According to r²SCAN+D3(BJ), a Ce-for-Ta substitution (site 2 of 2) in 6R-tantalum disulfide (site fraction 1/8) has an a of 3.418 Å, a c-axis length of 35.89 Å, a mean dopant–neighbour distance over the 6 closest atoms of 2.657 Å and a change in average atomic volume of 5.017 %.
According to DFT-HSE06, Sb substituting for Te in Cu2CdSiS2Te2 in C2 (1 in 8) (remark: doubtful: it includes the strain energy of another functional's geometry) has a substitutional energy of 1.51 eV.
At the DFT-PBEsol level, the (110) surface of VCo2Ga3 in P4/mmm (7.9 Å film) shows a mean nearest-neighbour (NN) spacing of 2.433 Å, a film thickness measured between the outermost atomic centers of 6.436 Å and a shortest nearest-neighbor distance of 2.373 Å.
At the DFT-r2SCAN level, cubic HfAuCuZn(110) surface in No. 216 (8.9 Å slab) shows an E_vac − E_F of 4.38 eV.
At the vdW-DF2 level, monoclinic CsCuCdSeS in No. 12 shows a ΔH_f of -0.84 eV/atom.
At the DFT-PBEsol level, a neutral Zr vacancy (site 2 of 2) in orthorhombic ordered Hf0.25Zr0.75Co in No. 47 (32-atom supercell, elemental reference states) shows a defect formation energy of 1.21 eV.
According to r²SCAN+D3(BJ), neutral O in an interstitial position in tetragonal Ta3S2 in No. 139 (simulation box of 25 atoms) has a density of states within about 0.4 eV of the Fermi energy of 0.524 states/eV per atom.
According to DFT-r2SCAN, tetragonal MgAl2GeN4(100) surface in No. 121 (9.0 Å slab) has a calculated electronic band gap of 0.31 eV.